Calculated properties

interstitial C near the interface of SiO2 on 4H-SiC(1-100), 5.7 Å into the amorphous SiO2 from interface 1, bonded to 1 O + 1 Si at charge +2, bonded to 1 O + 2 Si at charge -2 / DFT-r2SCAN (remark: one site in one model; one charge is only metastable; a lower electronic state wasn't relaxed; includes a wider rearrangement of the stack; the defect moves or rebonds away from this site; the same calculation in HSE06 missed its lab check) / -1/-2 trap level above the valence band edge of 4H-SiC 3.69 eV